First-principles data

At the r2SCAN level, AuCs2H5 in I4mm shows an electron effective mass of 0.78 m_e.
According to r2SCAN+D3(BJ)-ATM, C4H6N6O3 in C2/c (at 1 gigapascals) (remark: doubtful) has a hole mass (harmonic mean over directions) of 4.273 m_e.
According to r2SCAN, Zn3CdGa2N2O4 in P1 (-0.75% uniaxial strain along [100]) has a lattice constant a of 5.281 Å, a lattice constant b of 5.651 Å, a lattice constant c of 5.707 Å, a density of 6.043 g/cm³, a mean distance to the nearest neighbour of 1.940 Å and a shortest distance from N to its first shell of neighbours of 1.878 Å.
At the LDA level, CTe2 in Pa-3 (at 2 gigapascals) (remark: doubtful: it includes the strain energy of another functional's geometry) shows an enthalpy relative to the P42/mnm structure of -14.25 meV/atom.
At the r2SCAN level, CuAgSb2N4 in I-4 shows a computed band gap of 0.0 eV.
At the PBEsol level, PdPt5 in P4/mmm shows a formation energy of 0.0 eV/atom.
According to r2SCAN+D3(BJ)-ATM, InSr in Cmcm has a formation energy of -0.6 eV/atom.
According to r2SCAN, Rh5Sn3 in Cmmm has a lattice constant a of 7.347 Å, a lattice constant b of 8.420 Å, a lattice constant c of 4.146 Å, a density of 11.27 g/cm³, a mean distance to the nearest neighbour of 2.697 Å and a shortest distance from Rh to its first shell of neighbours of 2.611 Å.
At the r2SCAN+rVV10+SOC level, C4H6N2S2Sn in Pmmn shows a computed smallest direct gap of 4.171 eV.
According to rMS-RPBEl, rock-salt CdTe in Fm-3m (-0.8% uniaxial strain along [001]) has a density of states within about 0.2 eV of the Fermi level of 0.459 states/eV per atom, a mean Fermi velocity of 5.558 10⁵ m/s, an energy relative to the unstrained cell of 0.426 meV/atom and a uniaxial stress, positive in tension of -0.541 GPa.
At the N12-SX level, Mo2N in P42/mnm (on the lattice of V2N) shows a density of states within about 0.2 eV of the Fermi level of 0.347 states/eV per atom.
At the vdW-DF3-opt2 level, PdSe in P63mc shows a density of states within about 0.2 eV of the Fermi level of 0.878 states/eV per atom, a mean Fermi velocity of 4.531 10⁵ m/s and an energy relative to the R-3m structure of 166.1 meV/atom.
According to PBEsol, α-MoB2 in P6/mmm has an elastic Debye temperature of 761.0 K. Experiment gives MoB2 (phase not stated) a Debye temperature of 534 K (calorimetric, low-temperature heat capacity).
According to rev-vdW-DF2, Ni2Al3 in I4/mmm has a volume of 13 Å³/atom.
According to r2SCAN, Nb3TaAsP3 in Cm (at 10 gigapascals) has a longest distance from As to its first shell of neighbours of 2.571 Å and a change in volume of -4.623 %.
According to rVV10, Ti4CrN4 in I4/m has a density of states within about 0.2 eV of the Fermi level of 0.429 states/eV per atom, a spin polarisation near the Fermi level of -22.78 % and a largest spin moment on one atom of 1.130 μB.
At the mBEEF level, ReMo4S9Te in Cm shows a density of states within about 0.4 eV of the Fermi level of 0.469 states/eV per atom, a spin polarisation near the Fermi level of 4.18 % and a largest spin moment on one atom of 0.396 μB.
At the r2SCAN level, HfTiV2Ge2 in I4mm shows a density of states within about 0.4 eV of the Fermi level of 0.561 states/eV per atom.
At the HSE06 level, Fe14AlSn in Cmmm (+2% biaxial strain in the (010) plane) shows a computed band gap of 0.0 eV.
At the HSE06 level, Ir4Zr4Si3Ge in Pm shows a volume of 16 Å³/atom.
According to HSEsol, Ga4AgCuAs2Te4 in C222 has a computed smallest direct gap of 0.639 eV.
According to PET-OMAD-S (machine-learned potential), Cu4KRbCs6P4 in Cm has a volume of 30 Å³/atom.
According to LDA, ZnCu6O8 in Fm-3m (uniaxial strain ∥ [111]: -1%) has a density of states within about 0.4 eV of the Fermi level of 0.471 states/eV per atom.
According to PBEsol, CoRh2Nb in P4/mmm has a formation energy of -0.4 eV/atom.